| Compound | Case | Functional | Maximum displacement magnitude among slab atoms when the MoCl₂ has just cleared the surface [Å] |
|---|---|---|---|
| initially clean Mo(110) with 4.8 Cl atoms added per nm² | recoil ejection of MoCl2 from the surface, kick along the outward normal to the group MoCl2 as a whole with ligands that it shared with its neighbours, which has 10 Mo-Mo and 4 Cl-Mo bonds to the surface and whose Mo lies 1.82 Å below the highest atom, 0.84 nm² cell at 0 K, one trajectory after a recoil of 9.885 eV | r2SCAN molecular dynamics | 0.20 |